DFT results

Within DFT-LDA, the (110) facet of cubic HfTiMoCo (space group #216) (4.4 Å film) is found to have a vacuum work function of 3.96 eV.
Within PET-MAD-S 1.6 (machine-learned potential), the (100) facet of tetragonal BaZn2AlSn (space group #107) (4.6 Å film) is found to have a surface formation energy of 0.79 J/m².
The (311) facet of fluorite-type nickel disilicide (4.9 Å film) was studied in MACE-MPA-0 (machine-learned potential), where its surface formation energy equals 1.42 J/m².
Within r²SCAN+D3(BJ), monoclinic MoReSe4 (space group #8) is found to have a mean layer spacing of 6.505 angstrom.